## IrRb₂Cl₄F₂ (C2/m, no. 12)
r2SCAN+rVV10 results
absolute local spin moment on Ir including SOC: 0.02 μB
total spin magnetic moment with spin-orbit coupling: 0.06 μB per formula unit

## PuCoAcO₆ (C2, no. 5)
r2SCAN+U results
absolute local spin moment on Co including SOC: 2.60 μB
absolute local spin moment on Pu including SOC: 1.08 μB

## IrO₉Se₃ (Cc, no. 9)
r2SCAN+rVV10 results
absolute local spin moment on Ir including SOC: 0.23 μB
total spin magnetic moment with spin-orbit coupling: 0.75 μB per formula unit

## Li2IrF6 (P42/mnm)
r²SCAN results
absolute local spin moment on Ir including SOC: 0.14 μB
total spin magnetic moment with spin-orbit coupling: 0.28 μB per formula unit

## IrTiSr₂O₆ (C2/m, no. 12)
r²SCAN results
absolute local spin moment on Ir including SOC: 0.04 μB
total spin magnetic moment with spin-orbit coupling: 0.08 μB per formula unit

## PdIrBr6 (C2/m)
r2SCAN+rVV10 results
absolute local spin moment on Ir including SOC: 0.02 μB

## CrSb₂ (P-1, no. 2)
r²SCAN results
absolute local spin moment on Cr including SOC: 3.40 μB

## IrH₂Br₆ (C2/c, no. 15)
r2SCAN+rVV10 results
absolute local spin moment on Ir including SOC: 0.16 μB

## Ba2PdIrO6 (C2/m)
r²SCAN results
absolute local spin moment on Ir including SOC: 0.14 μB

## OsAg₃F₈ (P2, no. 3)
r2SCAN+rVV10 results
absolute local spin moment on Os including SOC: 1.32 μB

## PuScI₆ (C2/m, no. 12)
r2SCAN+rVV10 results
absolute local spin moment on Pu including SOC: 4.74 μB

## PtMnAgO₆ (C2/c, no. 15)
r²SCAN results
absolute local spin moment on Mn including SOC: 2.32 μB
absolute local spin moment on Pt including SOC: 0.12 μB

## IrP₂O₇ (P-1, no. 2)
r²SCAN results
absolute local spin moment on Ir including SOC: 0.24 μB

## CrHgF₆ (P-1, no. 2)
r2SCAN+U results
absolute local spin moment on Cr including SOC: 1.63 μB
total spin magnetic moment with spin-orbit coupling: 2.00 μB per formula unit

## Fe₃CoBi₄O₁₂ (P1, no. 1)
r2SCAN+U results
absolute local spin moment on Co including SOC: 2.88 μB
absolute local spin moment on Fe including SOC: 3.88 μB
total spin magnetic moment with spin-orbit coupling: 1.00 μB per formula unit

## IrBr₂Cl₂ (P2/m, no. 10)
r2SCAN+rVV10 results
absolute local spin moment on Ir including SOC: 0.08 μB

## IrLi₃F₇ (Cm, no. 8)
r²SCAN results
absolute local spin moment on Ir including SOC: 0.09 μB
total spin magnetic moment with spin-orbit coupling: 0.18 μB per formula unit

## IrPtZnO₆ (P-31c, no. 163)
r²SCAN results
absolute local spin moment on Ir including SOC: 0.87 μB
absolute local spin moment on O including SOC: 0.16 μB

## AgIrF5 (C2/c)
r²SCAN results
absolute local spin moment on Ir including SOC: 0.32 μB

## IrTl₂Br₂Cl₄ (C2/m, no. 12)
r2SCAN+rVV10 results
absolute local spin moment on Ir including SOC: 0.03 μB
total spin magnetic moment with spin-orbit coupling: 0.06 μB per formula unit

## Ir₂CuO₆ (P321, no. 150)
r²SCAN results
absolute local spin moment on Ir including SOC: 0.25 μB

## IrCa₂Sr₂O₆ (C2, no. 5)
r²SCAN results
absolute local spin moment on Ir including SOC: 0.12 μB
total spin magnetic moment with spin-orbit coupling: 0.17 μB per formula unit

## MnNaIBr₂ (P2₁/m, no. 11)
r2SCAN+U+rVV10 results
absolute local spin moment on Mn including SOC: 4.52 μB

## NiPt3 (P-6m2)
r²SCAN results
absolute local spin moment on Ni including SOC: 1.15 μB
total spin magnetic moment with spin-orbit coupling: 1.70 μB per formula unit